When the reaction Hf(NMe2)4 → C8H23HfN4* + H* (by C-H scission, on the surface's metal atoms; Hf(NMe2)4 = tetrakis(dimethylamido)hafnium) at a full inhibitor layer of aniline (bound by aniline → C6H6N* + ½ H2; 3.9 per nm²) on clean c-TaN(100), distorted (1.54 nm² supercell, gas pressure 10 Pa) is calculated with transition-state theory on rev-vdW-DF2//r2SCAN+rVV10 (remark: not checked against measurements; a product has no bond to the surface, and might desorb; from a constrained structure, not a true saddle; its electronic state is in doubt; the ideal slab's distortion is peculiar to this cell; with estimated vibrations), the log10(k_−1/s⁻¹) for the reverse step at 250 °C is -6.9. When the reaction [C6H6N]* + ZrCl4 → Cl* + [C6H6N]ZrCl3 at a full inhibitor layer of aniline (bound by aniline → C6H6N* + ½ H2; 4.5 per nm²) on clean TiN (100) facet (1.78 nm² supercell, gas pressure 10 Pa) is calculated with transition-state theory on rev-vdW-DF2//r2SCAN+rVV10 (remark: not checked against measurements; from a constrained structure, not a true saddle; the constraint may raise the top; with estimated vibrations), the activation energy of the reaction from the adsorbed state, from the local Arrhenius slope at 250 °C is 1.65 eV, the log10 of the first-order rate constant for reaction of the adsorbed species, in s⁻¹, at 250 °C is -2.8 and the decadic logarithm of the reaction probability per incident molecule at 250 °C is -18.9.